First-principles data

Formula	Space group	Theory	Result
Sr4La2Bi2Mg3NiTa4O24	P-1	r²SCAN	lowest zone-center optical phonon frequency 40 cm-1
Pt3Cu4Be16Ge	P-43m	r²SCAN	lowest zone-center optical phonon frequency 100 cm-1; highest Γ-point phonon frequency without LO–TO splitting 823 cm-1